r2SCAN meta-GGA gives NbBiSe2 [R-3m, no. 166] an optical absorption per unit volume of a small spherical particle in water between 400 and 700 nm of 25 μm²/μm³ and an optical absorption per unit volume of a small spherical particle in water between 700 and 1350 nm of 4.9 μm²/μm³.
r2SCAN meta-GGA predicts that Mg3ZnGa2 [Cmmm] has an optical absorption per unit volume of a small spherical particle in water between 400 and 700 nm of 8.6 μm²/μm³ and an optical absorption per unit volume of a small spherical particle in water between 700 and 1350 nm of 1.6 μm²/μm³.
r2SCAN meta-GGA predicts that Pd5Pt5Al2 [C2/m] has an optical absorption per unit volume of a small spherical particle in water between 400 and 700 nm of 16 μm²/μm³ and an optical absorption per unit volume of a small spherical particle in water between 700 and 1350 nm of 3.2 μm²/μm³.
r2SCAN meta-GGA gives GaTiRh2 [Fm-3m, no. 225] an optical absorption per unit volume of a small spherical particle in water between 400 and 700 nm of 6.3 μm²/μm³ and an optical absorption per unit volume of a small spherical particle in water between 700 and 1350 nm of 5.4 μm²/μm³.
r2SCAN meta-GGA predicts that AuHf3N [Cmcm, no. 63] has an optical absorption per unit volume of a small spherical particle in water between 400 and 700 nm of 17 μm²/μm³ and an optical absorption per unit volume of a small spherical particle in water between 700 and 1350 nm of 5.9 μm²/μm³.
r2SCAN meta-GGA gives Al8NbSc3 [R3m, no. 160] an optical absorption per unit volume of a small spherical particle in water between 400 and 700 nm of 12 μm²/μm³ and an optical absorption per unit volume of a small spherical particle in water between 700 and 1350 nm of 3.4 μm²/μm³.
r2SCAN meta-GGA gives AlZn3Ag3 [P6_3/m, no. 176] an optical absorption per unit volume of a small spherical particle in water between 400 and 700 nm of 13 μm²/μm³ and an optical absorption per unit volume of a small spherical particle in water between 700 and 1350 nm of 3.6 μm²/μm³.
r2SCAN meta-GGA predicts that Pd2TbGe [Pnma, no. 62] has an optical absorption per unit volume of a small spherical particle in water between 400 and 700 nm of 16 μm²/μm³ and an optical absorption per unit volume of a small spherical particle in water between 700 and 1350 nm of 4.7 μm²/μm³.
r2SCAN meta-GGA predicts that Al6CuNi5 [Cmmm, no. 65] has an optical absorption per unit volume of a small spherical particle in water between 400 and 700 nm of 17 μm²/μm³ and an optical absorption per unit volume of a small spherical particle in water between 700 and 1350 nm of 11 μm²/μm³.
r2SCAN meta-GGA gives uranium beryllide [Fm-3c, no. 226] an optical absorption per unit volume of a small spherical particle in water between 400 and 700 nm of 14 μm²/μm³ and an optical absorption per unit volume of a small spherical particle in water between 700 and 1350 nm of 7.2 μm²/μm³.
r2SCAN meta-GGA gives Au4La3Sr3 [Amm2, no. 38] an optical absorption per unit volume of a small spherical particle in water between 400 and 700 nm of 40 μm²/μm³ and an optical absorption per unit volume of a small spherical particle in water between 700 and 1350 nm of 6.0 μm²/μm³.
r2SCAN meta-GGA predicts that AuRhV [Cmcm, no. 63] has an optical absorption per unit volume of a small spherical particle in water between 400 and 700 nm of 8.8 μm²/μm³ and an optical absorption per unit volume of a small spherical particle in water between 700 and 1350 nm of 3.3 μm²/μm³.